Computed values

Calculations on the reaction CpH* → (Cp)* + H* on Al-terminated γ-TiAl(110) with harmonic transition-state theory on rev-vdW-DF2 (remark: this method missed its lab check on barriers) yield a decadic logarithm of the forward rate coefficient in s⁻¹ at 200 °C of 7.9, a decadic logarithm of the forward rate coefficient in s⁻¹ at 300 °C of 8.9, a decadic logarithm of the forward rate coefficient in s⁻¹ at 400 °C of 9.7, a log10(k_rev/s⁻¹) at 300 °C, per site at unit coverages of 2.5 and a log10 of the reactive sticking coefficient at 300 °C of -2.6.
With harmonic transition-state theory on r²SCAN+rVV10//rev-vdW-DF2, we obtain for the reaction Rh(CH2CHCHCH2)* + O* → Rh* + CH2CHCHCH2O* on Rh(211) (remark: the same calculation in rev-vdW-DF2 missed its lab check on barriers; the saddle is only one stage's, and another may be higher; DFT didn't follow the whole path; the slab's lower magnetic state isn't used) a log10(kf/s⁻¹) at 200 °C, per site at unit coverages of -8.4, a log10(kf/s⁻¹) at 300 °C, per site at unit coverages of -4.7, a log10(kf/s⁻¹) at 400 °C, per site at unit coverages of -2.1 and a log10(k_rev/s⁻¹) at 300 °C, per site at unit coverages of 2.2.
With harmonic transition-state theory on optB88-vdW//rev-vdW-DF2, we obtain for the decomposition of surface-bound CCO to surface-bound C2 and oxygen adatom on Ni(111) (remark: the same calculation in rev-vdW-DF2 missed its lab check on barriers) a decadic logarithm of the forward rate coefficient in s⁻¹ at 200 °C of -12.4, a decadic logarithm of the forward rate coefficient in s⁻¹ at 300 °C of -8.2, a decadic logarithm of the forward rate coefficient in s⁻¹ at 400 °C of -5.2 and a log10(k_rev/s⁻¹) at 300 °C, per site at unit coverages of -2.1.
Calculations on the reaction cyclo[C(CH3)CH2CH2CHCH]* → MeCpH* + H* on Ir(211) (MeCpH: 1-methylcyclopentadiene) with harmonic transition-state theory on optB88-vdW//rev-vdW-DF2 (remark: the same calculation in rev-vdW-DF2 missed its lab check on barriers) yield a decadic logarithm of the forward rate coefficient in s⁻¹ at 200 °C of 11.1, a decadic logarithm of the forward rate coefficient in s⁻¹ at 300 °C of 11.3, a decadic logarithm of the forward rate coefficient in s⁻¹ at 400 °C of 11.5 and a log10(k_rev/s⁻¹) at 300 °C, per site at unit coverages of 4.5.
Calculations on the dissociation of adsorbed Ti(NH3)I3 into adsorbed Ti(NH2)I3 and H on the N/Ti-terminated TiN(100) surface with harmonic transition-state theory on optB88-vdW//rev-vdW-DF2 (remark: the same calculation in rev-vdW-DF2 missed its lab check on barriers) yield a decadic logarithm of the forward rate coefficient in s⁻¹ at 200 °C of 8.1, a decadic logarithm of the forward rate coefficient in s⁻¹ at 300 °C of 8.9, a decadic logarithm of the forward rate coefficient in s⁻¹ at 400 °C of 9.4 and a log10(k_rev/s⁻¹) at 300 °C, per site at unit coverages of 2.7.
With harmonic transition-state theory on optB88-vdW//rev-vdW-DF2, we obtain for *SiClN(CH3)2 → *N(CH3)2 + *SiCl on the Si-terminated (111) facet of CoSi2 (remark: the same calculation in rev-vdW-DF2 missed its lab check on barriers) a decadic logarithm of the forward rate coefficient in s⁻¹ at 200 °C of 7.0, a decadic logarithm of the forward rate coefficient in s⁻¹ at 300 °C of 8.0, a decadic logarithm of the forward rate coefficient in s⁻¹ at 400 °C of 8.8 and a log10(k_rev/s⁻¹) at 300 °C, per site at unit coverages of 10.4.
With harmonic transition-state theory on r²SCAN+rVV10//rev-vdW-DF2, we obtain for cyclo[C(CH2CH3)(SiH)CHCHCHCH](ad) → C2H5C5H4(ad) + SiH(ad) on NiSi(111) (Ni/Si termination) (remark: the same calculation in rev-vdW-DF2 missed its lab check on barriers; the surface itself rearranges) a decadic logarithm of the forward rate coefficient in s⁻¹ at 200 °C of 7.3, a decadic logarithm of the forward rate coefficient in s⁻¹ at 300 °C of 8.4 and a decadic logarithm of the forward rate coefficient in s⁻¹ at 400 °C of 9.1.
Calculations on the bimolecular surface step from Al(CH3CH(CH2)CH3)2* + Ta(CH3)3Cl2* to Al(CH3CH(CH2)CH3)2Cl* + Ta(CH3)3Cl* on Al3Ta(110) terminated by Al atoms with harmonic transition-state theory on rev-vdW-DF2 (remark: this method missed its lab check on barriers; an adsorbed state has a lower form, perhaps behind a barrier; a lower minimum lies just before the saddle; further bonds break past the saddle) yield a log10(kf/s⁻¹) at 200 °C, per site at unit coverages of 13.0, a log10(kf/s⁻¹) at 300 °C, per site at unit coverages of 13.1 and a log10(kf/s⁻¹) at 400 °C, per site at unit coverages of 13.1.
Calculations on Al(CH3)Cl2* → AlCl2* + CH3* on Al-terminated θ-CuAl2(001) with harmonic transition-state theory on rev-vdW-DF2 (remark: this method missed its lab check on barriers) yield a decadic logarithm of the forward rate coefficient in s⁻¹ at 200 °C of 4.9, a decadic logarithm of the forward rate coefficient in s⁻¹ at 300 °C of 6.1, a decadic logarithm of the forward rate coefficient in s⁻¹ at 400 °C of 7.1, a log10(k_rev/s⁻¹) at 300 °C, per site at unit coverages of 7.6 and a log10 of the reactive sticking coefficient at 300 °C of 0.0.
With harmonic transition-state theory on RPBE//rev-vdW-DF2, we obtain for the ALD surface step H2O* + Cl* → HCl* + OH* on the Ni-terminated δ-Ni2Si(100) slab (b < a < c convention) (remark: a lower minimum lies just before the saddle) a log10(kf/s⁻¹) at 200 °C, per site at unit coverages of 4.3, a log10(kf/s⁻¹) at 300 °C, per site at unit coverages of 5.5 and a log10(kf/s⁻¹) at 400 °C, per site at unit coverages of 6.4.
With harmonic transition-state theory on RPBE//rev-vdW-DF2, we obtain for the surface reaction *HCl → *Cl + *H on the Mo(110) surface already carrying 8.9 chlorine atoms per nm² (lateral cell area: 1.12 nm²) (remark: the barrier may be too high, as the path starts above the reactants' lowest state; the layer rearranges into a higher form than its reference, and a lower one may exist) a decadic logarithm of the forward rate coefficient in s⁻¹ at 200 °C of -1.5, a decadic logarithm of the forward rate coefficient in s⁻¹ at 300 °C of 0.8, a decadic logarithm of the forward rate coefficient in s⁻¹ at 400 °C of 2.4 and a base-10 logarithm of the reaction probability per incident gas molecule at 300 °C, if not blocked by the layer of -13.9.
Calculations on the elementary step Al(Me-AMD)Cl* → Al(Me-AMD)* + Cl* over the Al–Ir-terminated (110) surface of IrAl (Me-amd: N,N'-dimethylacetamidinate) with harmonic transition-state theory on optB88-vdW//rev-vdW-DF2 (remark: the same calculation in rev-vdW-DF2 missed its lab check on barriers) yield a decadic logarithm of the forward rate coefficient in s⁻¹ at 200 °C of 9.8, a decadic logarithm of the forward rate coefficient in s⁻¹ at 300 °C of 10.8, a decadic logarithm of the forward rate coefficient in s⁻¹ at 400 °C of 11.5 and a log10(k_rev/s⁻¹) at 300 °C, per site at unit coverages of 10.1.
Calculations on O–Si bond cleavage in adsorbed SiO, leaving O* and Si*, on NiAl(110) with mixed Al/Ni termination with harmonic transition-state theory on RPBE//rev-vdW-DF2 yield a decadic logarithm of the forward rate coefficient in s⁻¹ at 200 °C of 6.2, a decadic logarithm of the forward rate coefficient in s⁻¹ at 300 °C of 7.4, a decadic logarithm of the forward rate coefficient in s⁻¹ at 400 °C of 8.1, a log10(k_rev/s⁻¹) at 300 °C, per site at unit coverages of 9.9 and a log10 of the reactive sticking coefficient at 300 °C of 0.0.
With harmonic transition-state theory on RPBE//rev-vdW-DF2, we obtain for the reaction N2H4* + Cl* → NH2NH* + HCl* on Ru(0001) precovered with 6.9 Cl per nm² (1.02 nm² cell) (remark: the barrier may be too high, as the path starts above the reactants' lowest state) a log10(kf/s⁻¹) at 200 °C, per site at unit coverages of 6.1, a log10(kf/s⁻¹) at 300 °C, per site at unit coverages of 7.7 and a log10(kf/s⁻¹) at 400 °C, per site at unit coverages of 8.9.
Calculations on the elementary step *SiH → *H + *Si on Co(0001) with harmonic transition-state theory on optB88-vdW//rev-vdW-DF2 (remark: the same calculation in rev-vdW-DF2 missed its lab check on barriers; the saddle is mainly another motion than the bond's breaking) yield a decadic logarithm of the forward rate coefficient in s⁻¹ at 200 °C of 7.9, a decadic logarithm of the forward rate coefficient in s⁻¹ at 300 °C of 8.8, a decadic logarithm of the forward rate coefficient in s⁻¹ at 400 °C of 9.5 and a log10(k_rev/s⁻¹) at 300 °C, per site at unit coverages of 7.9.
With harmonic transition-state theory on RPBE//rev-vdW-DF2, we obtain for the dissociation step *W(CH3)3 → *W(CH3)2 + *CH3 on the (110) facet of W a decadic logarithm of the forward rate coefficient in s⁻¹ at 200 °C of 10.4, a decadic logarithm of the forward rate coefficient in s⁻¹ at 300 °C of 10.8, a decadic logarithm of the forward rate coefficient in s⁻¹ at 400 °C of 11.1 and a log10(k_rev/s⁻¹) at 300 °C, per site at unit coverages of 4.5.
With harmonic transition-state theory on RPBE//rev-vdW-DF2, we obtain for CH3CH(CH2)CH3 ligand dissociation on Al/Sc-terminated Al3Sc(111) (Al(CH3CH(CH2)CH3)Br* → AlBr* + CH3CH(CH2)CH3*) a decadic logarithm of the forward rate coefficient in s⁻¹ at 200 °C of 0.5, a decadic logarithm of the forward rate coefficient in s⁻¹ at 300 °C of 2.6, a decadic logarithm of the forward rate coefficient in s⁻¹ at 400 °C of 4.1 and a log10(k_rev/s⁻¹) at 300 °C, per site at unit coverages of 5.9.
With harmonic transition-state theory on optB88-vdW//rev-vdW-DF2, we obtain for the dissociation of adsorbed SiCl3F into adsorbed SiCl3 and F on the Co/Si-terminated CoSi(100) surface (remark: the same calculation in rev-vdW-DF2 missed its lab check on barriers; DFT didn't follow the whole path) a decadic logarithm of the forward rate coefficient in s⁻¹ at 200 °C of 8.3, a decadic logarithm of the forward rate coefficient in s⁻¹ at 300 °C of 9.1, a decadic logarithm of the forward rate coefficient in s⁻¹ at 400 °C of 9.6, a log10(k_rev/s⁻¹) at 300 °C, per site at unit coverages of 2.6 and a log10 of the reactive sticking coefficient at 300 °C of -1.9.
Calculations on the reaction Ti(CH3C(CH2)CH3)(N(CH3)2)2Cl* → Ti(N(CH3)2)2Cl* + CH3C(CH2)CH3* on Al-terminated Al3Ti(110) with harmonic transition-state theory on rev-vdW-DF2 (remark: this method missed its lab check on barriers) yield a decadic logarithm of the forward rate coefficient in s⁻¹ at 200 °C of 8.6, a decadic logarithm of the forward rate coefficient in s⁻¹ at 300 °C of 9.6, a decadic logarithm of the forward rate coefficient in s⁻¹ at 400 °C of 10.3 and a log10(k_rev/s⁻¹) at 300 °C, per site at unit coverages of 2.6.
Calculations on bond scission in CHCC* giving CH* and C2* on C49-TiSi2(021) terminated by Si atoms (lattice constants a < c < b) with harmonic transition-state theory on rev-vdW-DF2 (remark: this method missed its lab check on barriers) yield a decadic logarithm of the forward rate coefficient in s⁻¹ at 200 °C of -2.3, a decadic logarithm of the forward rate coefficient in s⁻¹ at 300 °C of 0.4, a decadic logarithm of the forward rate coefficient in s⁻¹ at 400 °C of 2.2 and a log10(k_rev/s⁻¹) at 300 °C, per site at unit coverages of 1.4.
With harmonic transition-state theory on optB88-vdW//rev-vdW-DF2, we obtain for cleavage of chlorine from surface-bound MoOCl4, with MoOCl3 and Cl both staying adsorbed, on tetragonal MoSi2(112) terminated by silicon (remark: the same calculation in rev-vdW-DF2 missed its lab check on barriers; the surface itself rearranges; the barrier may be too low, as DFT didn't follow the whole path; it probably has a faster way to split) a decadic logarithm of the forward rate coefficient in s⁻¹ at 200 °C of 10.9, a decadic logarithm of the forward rate coefficient in s⁻¹ at 300 °C of 11.2, a decadic logarithm of the forward rate coefficient in s⁻¹ at 400 °C of 11.4, a log10(k_rev/s⁻¹) at 300 °C, per site at unit coverages of 0.2 and a log10 of the reactive sticking coefficient at 300 °C of 0.0.
Calculations on the surface step SiH2F2(ads) → SiHF2(ads) + H(ads) on CsCl-structured RuSi(110) with mixed Ru/Si termination with harmonic transition-state theory on optB88-vdW//rev-vdW-DF2 (remark: the same calculation in rev-vdW-DF2 missed its lab check on barriers; it probably has a faster way to split) yield a decadic logarithm of the forward rate coefficient in s⁻¹ at 200 °C of 10.2, a decadic logarithm of the forward rate coefficient in s⁻¹ at 300 °C of 10.8, a decadic logarithm of the forward rate coefficient in s⁻¹ at 400 °C of 11.2, a log10(k_rev/s⁻¹) at 300 °C, per site at unit coverages of 10.1 and a log10 of the reactive sticking coefficient at 300 °C of 0.0.
With harmonic transition-state theory on r²SCAN+rVV10//rev-vdW-DF2, we obtain for the reaction CH2CNH* → CH2CN* + H* on Si-terminated IrSi(011) (axes b < a < c) (remark: the same calculation in rev-vdW-DF2 missed its lab check on barriers) a decadic logarithm of the forward rate coefficient in s⁻¹ at 200 °C of -2.8, a decadic logarithm of the forward rate coefficient in s⁻¹ at 300 °C of 0.0, a decadic logarithm of the forward rate coefficient in s⁻¹ at 400 °C of 1.9, a log10(k_rev/s⁻¹) at 300 °C, per site at unit coverages of 1.3 and a log10 of the reactive sticking coefficient at 300 °C of 0.0.
Calculations on MoNF4(ad) → MoF4(ad) + N(ad) on β-Mo2N(001) (Mo/N-terminated) with harmonic transition-state theory on RPBE//rev-vdW-DF2 yield a decadic logarithm of the forward rate coefficient in s⁻¹ at 200 °C of -5.3, a decadic logarithm of the forward rate coefficient in s⁻¹ at 300 °C of -1.9, a decadic logarithm of the forward rate coefficient in s⁻¹ at 400 °C of 0.4 and a log10(k_rev/s⁻¹) at 300 °C, per site at unit coverages of -2.4.